Simulation summary

GGA-PBEsol run on MgB2SiO6 in R-3, rhombohedral finished: Voigt–Reuss–Hill shear modulus = 110.2 GPa, Hill-averaged Young's modulus = 271.6 GPa, elastic stiffness c11 = 445.4 GPa, elastic stiffness c12 = 110.2 GPa, elastic stiffness c13 = 64.09 GPa
GGA-PBEsol run on AgCuAsO4 in I-4, tetragonal finished: Voigt–Reuss–Hill shear modulus = 26.95 GPa, Hill-averaged Young's modulus = 71.22 GPa, elastic stiffness c11 = 185.5 GPa, elastic stiffness c12 = 92.93 GPa, elastic stiffness c13 = 48.00 GPa, elastic stiffness c33 = 44.86 GPa
PET-MAD-S 1.6+D3(BJ) (machine-learned potential) run on CsBaHgSb in F-43m, cubic finished: Voigt–Reuss–Hill shear modulus = 11.27 GPa, Hill-averaged Young's modulus = 29.21 GPa, elastic stiffness c11 = 34.19 GPa, elastic stiffness c12 = 18.62 GPa, elastic stiffness c44 = 14.45 GPa, isotropic Poisson ratio (VRH) = 0.295
HSE12s run on cubic double perovskite Sr2MnTeO6 (remark: not the ground state) finished: Voigt–Reuss–Hill shear modulus = 77.22 GPa, Hill-averaged Young's modulus = 196.0 GPa, elastic stiffness c11 = 247.2 GPa, elastic stiffness c12 = 88.85 GPa, elastic stiffness c44 = 75.93 GPa, highest Γ-point phonon frequency of the simulation cell = 811.9 1/cm